DFT results

TiNbN2 (Pmma, #51) | PBEsol | average volume per atom: 9.9 Å³/atom